samarium selenite [P-1, triclinic] by r²SCAN → elastic stiffness C11 126 GPa, elastic stiffness C12 21.4 GPa, elastic stiffness C13 23.5 GPa, elastic stiffness C22 70.4 GPa, elastic stiffness C23 20.8 GPa, elastic stiffness C33 97.0 GPa
Y6BiSb3As2 [C2/m, monoclinic] by r2SCAN+rVV10 → elastic stiffness C11 159 GPa, elastic stiffness C12 23.4 GPa, elastic stiffness C13 27.0 GPa, elastic stiffness C22 124 GPa, elastic stiffness C23 60.5 GPa, elastic stiffness C33 122 GPa
MnRuPtZn [F-43m, cubic] by r²SCAN → elastic stiffness C11 267 GPa, elastic stiffness C12 164 GPa, elastic stiffness C44 133 GPa
Rb2PbThSe4 [P2/m, monoclinic] by r2SCAN+rVV10 → elastic stiffness C44 23.1 GPa, elastic stiffness C55 22.2 GPa, elastic stiffness C66 23.4 GPa, elastic stiffness C15 -9.1 GPa, elastic stiffness C25 10.3 GPa, elastic stiffness C35 -0.5 GPa
LaSc2Si4 [Immm, orthorhombic] by r²SCAN → elastic stiffness C44 55.3 GPa, elastic stiffness C55 49.5 GPa, elastic stiffness C66 89.6 GPa
Ti4V3Mo4 [C2/m, monoclinic] by r²SCAN → elastic stiffness C46 -14.5 GPa
Na3MnAs2 [Ibam, orthorhombic] by r²SCAN → elastic stiffness C44 13.6 GPa, elastic stiffness C55 17.1 GPa, elastic stiffness C66 16.0 GPa
Y3Si5ON9 [Pbcm, orthorhombic] by r²SCAN → elastic stiffness C11 324 GPa, elastic stiffness C12 91.1 GPa, elastic stiffness C13 107 GPa, elastic stiffness C22 370 GPa, elastic stiffness C23 117 GPa, elastic stiffness C33 344 GPa